Computed values

| Compound | Space group | System | Theory | Remark | Result |
|---|---|---|---|---|---|
| a-HfO₂ on a-InGaZnO₄ | - | Hf atom (bonded to 6 O at 1.98 to 2.29 Å; 2.3 Å from the defect's centre; 0.5 Å into the amorphous HfO2 from the interface) at an O vacancy (charge +2; 0.9 Å into the amorphous InGaZnO4 from the interface) in a stack | HSE06 ΔSCF | atoms' shifts narrowly missed their lab check; one small model of the interface; includes a wider rearrangement of the stack; the frozen core made Hf's shifts 21% too large in test molecules | EB(Hf 4f, with defect) − EB(Hf 4f, same atom without defect) 0.53 eV |
| alpha-Al2O3 | R-3c | Hf on Al's site next to Zr on Al's site, charge -2, atom: Hf with 6 O at 2.08 to 2.24 Å and 1 Zr at 2.52 Å, part of the defect | PBEsol ΔSCF on r2SCAN geometries | such values missed their lab check, which had only other elements; the frozen core may make Hf's shifts 10 to 20% too large | Hf 4f core-level shift with respect to Hf_Al in the +1 charge state -5.15 eV |
| HfZrO4 | Pc | La on Hf's site next to La on Zr's site, polar orthorhombic phase, Hf and Zr in alternate (001) planes, charge 0, atom: Hf with 7 O at 2.03 to 2.31 Å, 3.6 Å from the defect | PBEsol ΔSCF on r2SCAN geometries | such values missed their lab check, which had only other elements; the frozen core may make Hf's shifts 10 to 20% too large | Hf 4f XPS chemical shift relative to the defect-free host -0.27 eV |
| monoclinic zirconium(IV) oxide | P2₁/c | H–Hf complex (Hᵢ–Hf_{Zr}), charge -1, atom: Hf with 7 O at 2.05 to 2.24 Å, part of the defect | HSE06 ΔSCF on r2SCAN geometries | such values missed their lab check, which had only other elements; the frozen core may make Hf's shifts 10 to 20% too large | Hf 4f core-level shift with respect to Hf_Zr in the 0 charge state -0.43 eV |
| a-HfO₂ on a-In₃GaZn₂O₈ | - | Hf atom (bonded to 5 O at 1.93 to 2.13 Å; 2.1 Å from the defect's centre; 1.5 Å into the amorphous HfO2 from the interface) at an O vacancy (charge 0; 0.5 Å into the amorphous In3GaZn2O8 from the interface) in a stack | HSE06 ΔSCF | atoms' shifts narrowly missed their lab check; one small model of the interface; the frozen core made Hf's shifts 21% too large in test molecules | Hf 4f chemical shift from the average binding energy in the bulk-like region of the amorphous HfO₂ in the absence of the defect -0.21 eV |
| monoclinic HfO₂(001)/amorphous SiO₂ stack | - | Hf atom (bonded to 6 O at 2.00 to 2.14 Å; 2.3 Å from the defect's centre; 4.2 Å into the monoclinic HfO2 from the interface) at an O vacancy (charge +2; 2.5 Å into the monoclinic HfO2 from the interface) in a stack | HSE06 ΔSCF | atoms' shifts narrowly missed their lab check; one small model of the interface; the frozen core made Hf's shifts 21% too large in test molecules | ΔEB(Hf 4f) relative to the average inside defect-free monoclinic HfO₂ 0.28 eV |
| a-HfO₂ on a-Al₂O₃ | - | Hf atom (bonded to 8 O at 2.06 to 2.54 Å; 2.7 Å from the defect's centre; 3.0 Å into the amorphous HfO2 from the interface) at interstitial H (charge +1; 1.9 Å into the amorphous HfO2 from the interface) in a stack | PBEsol ΔSCF on HSE06 geometries | atoms' shifts narrowly missed their lab check; one small model of the interface; includes a wider rearrangement of the stack; the frozen core made Hf's shifts 21% too large in test molecules | EB(Hf 4f, with defect) − EB(Hf 4f, same atom without defect) 0.41 eV; initial-state Hf 4f binding energy shift relative to the same atom in the defect-free structure 0.48 eV; final-state (screening) contribution to the Hf 4f binding energy shift relative to the same atom in the defect-free structure -0.07 eV |
| monoclinic hafnium(IV) oxide | - | vacancy–Sc complex (VO–ScHf), charge -1, on the O site with 4 Hf at 2.14 to 2.25 Å, atom: Hf with 6 O at 2.05 to 2.21 Å, 2.1 Å from the defect | HSE06 ΔSCF on r2SCAN geometries | such values missed their lab check, which had only other elements; the frozen core may make Hf's shifts 10 to 20% too large | Hf 4f XPS chemical shift relative to the defect-free host -0.98 eV |
| a-Hf₀.₅Zr₀.₅O₂ on a-SiO₂ | - | Hf atom (bonded to 6 O at 1.96 to 2.62 Å; 4.6 Å from the defect's centre; 1.7 Å into the amorphous Hf0.5Zr0.5O2 from the interface) at interstitial H (charge +1; 1.7 Å into the amorphous SiO2 from the interface) in a stack | HSE06 ΔSCF | atoms' shifts narrowly missed their lab check; one small model of the interface; the frozen core made Hf's shifts 21% too large in test molecules | Hf 4f chemical shift from the average binding energy in the bulk-like region of the amorphous Hf₀.₅Zr₀.₅O₂ in the absence of the defect 0.37 eV |